Simulation summary

* HNEt2 adsorbed on bare CoSi2(111), ending in a Si-Co-Si trilayer, molecular adsorbate, areal density 0.91 nm⁻²: r2SCAN+rVV10 E_def,surf 0.07 eV, deformation energy of the adsorbate 0.24 eV, E_int between the deformed adsorbate and surface -1.87 eV, nonlocal dispersion contribution to the adsorption energy -0.43 eV
* amorphous In-Zn mixed oxide with a molar In-to-Zn ratio of 1:1, In atom (with a share of the trapped electrons; neighbours O at 2.21, 2.22, 2.24, 2.40 and 2.46 Å; nearest metal Zn at 3.02 Å; 2.93 Å from the defect) at interstitial H (charge -1; as a hydroxyl; nearest metals In at 2.6 Å, Zn at 2.6 Å, In at 2.6 Å, Zn at 2.7 Å and In at 2.9 Å): r²SCAN (remark: such values missed their lab check, which had only other elements; a learned potential made the glass; it may ionize in a larger cell; metals trap two of the electrons, and in HSE06 such forms are almost never as stable as charge +1) ¹¹⁵In nuclear quadrupole coupling constant (C_Q) 187 MHz, asymmetry ηQ of the quadrupole coupling tensor 0.23
* the gas-phase abstraction TaCl5 + CH3 → TaCl4 + CH3Cl: PBE0-D3(BJ)//ωB97X-D3(BJ) (remark: the same calculation in ωB97M-V missed its lab check on transition metals' reaction enthalpies; strong spin-orbit coupling is left out) molar reaction enthalpy ΔrH at T = 298 K -0.2 kJ mol⁻¹
* cubic Mo (space group Im3̄m), F bound to a monovacancy, equilibrated vacancies, P_HF = P_H₂ = 1 bar, provided no compound phase forms: RPBE on rescaled r2SCAN geometries (remark: not checked against measurements) common logarithm of the equilibrium F-to-host atom ratio in solid solution at 100 °C -58.3, common logarithm of the equilibrium F-to-host atom ratio in solid solution at 400 °C -33.9, common logarithm of the equilibrium F-to-host atom ratio in solid solution at 800 °C -22.4